Simulation summary

* Ti3Zn2Ga (P4/mmm), (110) surface plane, 5.9 Å thick film: LDA workfunction 3.66 eV
* Zn4Al3 (P63/m), (0001) surface plane, 9.2 Å thick film: PBEsol workfunction 3.98 eV
* ZrTi4Co (P4/mmm), (110) surface plane, 6.3 Å thick film: r2SCAN (remark: doubtful) workfunction 3.95 eV
* YAuCuSi2, (100) film, about 10 Å thick, with Ag for the outermost Au: HSE06 workfunction 4.19 eV
* ZrWO4 (I41/amd), (110) surface plane, 7.0 Å thick film: r2SCAN workfunction 3.18 eV
* Mg3Y3CuGe2 (P-62m), (10-10) surface plane, 12.4 Å thick film: PBEsol workfunction 3.08 eV
* TaRu, (010) slab, thickness ≈ 10 Å: HSE12s workfunction 3.86 eV
* Pd2GeSi (P4mm), (110) surface plane, 9.6 Å thick film: PBEsol workfunction 4.74 eV
* Ca5Pd2 (C2/c), (001) surface plane, 11.3 Å thick film: HSE06 workfunction 2.91 eV
* ZrMnRh2 (Fm-3m), (110) surface plane, 6.6 Å thick film: HSE06 workfunction 4.26 eV
* La2Sc2Bi2P (I4/mmm), (100) surface plane, 9.7 Å thick film: HSE06 workfunction 3.16 eV
* BaMnP (P4/nmm), (100) surface, 5.7 Å film: PBEsol workfunction 2.81 eV
* CaMgAl (P-62m), (10-10) surface, 13.5 Å film: SG4 workfunction 3.01 eV
* Ca6Pt5Au (Immm), (001) surface plane, 14.7 Å thick film: r2SCAN (remark: doubtful) workfunction 2.93 eV
* TaRuCoGa (F-43m), (110) surface, 8.5 Å film: PBEsol workfunction 4.61 eV
* TiTa2 (I4/mmm), (110) surface plane, 9.3 Å thick film: r²SCAN+SOC workfunction 4.79 eV
* ZnSn4 (Ccce), (010) surface plane, 11.8 Å thick film: HSE06 workfunction 3.85 eV
* ZrCu3 (P63/mmc), (0001) surface plane, 4.2 Å thick film: PBEsol workfunction 4.18 eV
* Sr3Au2In7 (C2/m), (100) surface plane, 5.0 Å thick film: r²SCAN+rVV10 workfunction 3.57 eV
* Mg3TaPd4 (P4/mmm), (110) surface plane, 4.1 Å thick film: r2SCAN workfunction 4.02 eV
* Sc5SiTe4 (I4/m), (100) surface plane, 9.1 Å thick film: r2SCAN workfunction 3.27 eV
* TiPt2, (010) slab, t ≈ 8 Å, outermost Pt atoms replaced with Ag: WC workfunction 3.90 eV
* Y3C2 (R-3m), (11-20) surface plane, 5.4 Å thick film: HSE06 workfunction 2.88 eV
* BaCaZn (C2/m), (010) surface plane, 6.7 Å thick film: PBEsol workfunction 2.55 eV